Crystal & Symmetry & System & Functional & Remark & top zone-centre optical mode [1/cm] \\
\hline
Y2ZnPtO6 & C2/m & - & MACE-MPA-0 (machine-learned potential) & without LO-TO splitting & 618 \\
Al$_{4}$Ag$_{5}$ & P$\bar{1}$, triclinic & - & EAM (force field) & without LO-TO splitting & 253 \\
Bi2O2ClBr & - & sheet, -1% biaxial strain in its plane & GGA-PBEsol & without LO-TO splitting & 532 \\
Sn$_{3}$SeTe$_{2}$ & P$\bar{3}$m1, trigonal & under uniaxial strain of -0.5% in the [0001] direction & AM05 & without LO-TO splitting & 145 \\
YbSe & Pm$\bar{3}$m, cubic & lattice parameters set to PuSe values & GGA-PBEsol & without LO-TO splitting & 94 \\
MnAuLi & I4mm & - & GGA-PBEsol & without LO-TO splitting & 425 \\
Ga$_{4}$Ni$_{2}$LuEr & Amm2, orthorhombic & - & MACE-MPA-0 (machine-learned potential) & without LO-TO splitting & 205 \\
ZnSiS & P3m1, trigonal & - & rev-vdW-DF2 & without LO-TO splitting & 334 \\
Al$_{4}$Ni$_{2}$AgIr & I4mm, tetragonal & - & PET-OMat-S (machine-learned potential) & without LO-TO splitting & 326 \\
C$_{7}$H$_{12}$Cl$_{6}$N$_{6}$O$_{6}$ & C2, monoclinic & at p = 2 GPa & HSE06+D3(BJ) & without LO-TO splitting & 3820 \\
In4SeS3 & Cm & - & PET-MAD-S 1.6+D3(BJ) (machine-learned potential) & without LO-TO splitting & 313 \\
Co$_{2}$Ge$_{3}$Si & Aem2, orthorhombic & - & PET-OMat-S (machine-learned potential) & without LO-TO splitting & 346 \\
Ag$_{8}$Ge & I4/mmm, tetragonal & - & GFN1-xTB (tight binding) & without LO-TO splitting & 143 \\
Pt$_{2}$HfS$_{3}$Se$_{3}$ & P3m1, trigonal & - & rVV10 & without LO-TO splitting & 308 \\
SnSrTeO$_{6}$ & P312, trigonal & - & MACE-MPA-0 (machine-learned potential) & without LO-TO splitting & 641 \\
TlAsH$_{4}$ & C2, monoclinic & - & GGA-PBEsol & without LO-TO splitting & 1961 \\